Computed values

DFT (PBEsol) predicts that CrZrHfN₃ (space group No. 156) (+1.5% [11̄00] uniaxial strain) has a net magnetization of 0.00 μB per atom.

r2SCAN meta-GGA predicts that vanadium(II) selenide (space group No. 225) (remark: not the ground state) has a net magnetization of 1.50 μB per atom.